Calculated properties

Ru(dmpd) adsorbed on Ru(10-15) precovered with 13.3 O per nm², 1.35 nm² cell, dmpd: 2,4-dimethylpentadienyl
functional: rev-vdW-DF2
remark: this method missed its lab check on clean surfaces; the search may have missed a lower arrangement of the layer; it binds differently on the clean surface
change in E_ads with respect to the pristine surface (positive = less strongly bound): 1.97 eV

CH2CH2OH adsorbed on the Mo(110) surface with 2.3 preadsorbed Cp ligands per nm², slab cell with a surface area of 1.75 nm²
functional: r2SCAN+rVV10//rev-vdW-DF2
remark: the same calculation in rev-vdW-DF2 missed its lab check on clean surfaces; the clean surface was searched harder than the layer; the clean surface's cell may differ in width
change in E_ads with respect to the pristine surface (positive = less strongly bound): 0.37 eV

NO adsorbed on the Ir(111) surface with 1.9 preadsorbed Cp ligands per nm², slab cell with a surface area of 1.61 nm²
functional: r2SCAN+rVV10//rev-vdW-DF2
remark: the same calculation in rev-vdW-DF2 missed its lab check on clean surfaces; the layer has a lower arrangement that the search missed; the clean surface's cell may differ in width
change in E_ads with respect to the pristine surface (positive = less strongly bound): -0.06 eV